First-principles data

At the DFT-HSE06 level, Zn₆Se₇ (C2/c) shows a calculated energy gap of 2.22 eV.

According to DFT-r2SCAN, Ba₂SiSb₄ (C2/m) has a shear modulus G of 15 GPa and a modulus of elasticity of 39 GPa.

According to r²SCAN+rVV10, LiAlGe6 (P-1) has a ρ of 4.65 g cm⁻³, an energy relative to the most stable decomposition products of 63 meV/atom and a cohesive energy of 3.79 eV atom⁻¹.

According to r²SCAN+U, Fe2F7 (Imma) has an E_form of -2.32 eV atom⁻¹.

At the r²SCAN+rVV10 level, In₃SnO₆ (R3) shows a net magnetic moment μ of 0.00 Bohr magnetons per atom.

At the r²SCAN+rVV10 level, phosphoryl trifluoride (P3̄m1) shows a net magnetic moment μ of 0.00 Bohr magnetons per atom.

At the DFT-r2SCAN level, Ag₂Zn₃ThTe₂O₁₂ (I4₁/acd) shows a ρ of 7.02 g cm⁻³, an energy relative to the most stable decomposition products of 37 meV/atom and a cohesive energy of 4.31 eV atom⁻¹.

At the DFT-r2SCAN level, Y₂Co₃Al₉ (Cmcm) shows a vF of 3.41 10⁵ m/s.